First-principles data

surface step CHC(O)CHC(C)O* + O* → CC(O)CHC(C)O* + OH* on the (111) face of molybdenum; optB88-vdW//rev-vdW-DF2 (remark: the same calculation in rev-vdW-DF2 missed its lab check); activation barrier with respect to the separately adsorbed reactants 1.22 eV
surface step CHCHCHCHC* + O* → CCHCHCHC* + OH* on the (0001) face of ruthenium; rev-vdW-DF2 (remark: this method missed its lab check); activation barrier with respect to the separately adsorbed reactants 1.41 eV
the reaction Rh(CH3)(CO)2* + H* → Rh(CO)2* + CH4* on Rh(211); optB88-vdW//rev-vdW-DF2 (remark: the same calculation in rev-vdW-DF2 missed its lab check); activation barrier with respect to the separately adsorbed reactants 0.69 eV
step from cyclo[CH(O)CH2CH2CHCHCH2CH2CH]* and O* (initial state) to cyclo[CCH(O)CH2CH2CHCHCH2CH2]* and OH* (final state) on the Ir(111) facet; rev-vdW-DF2 (remark: this method missed its lab check); activation barrier with respect to the separately adsorbed reactants 1.06 eV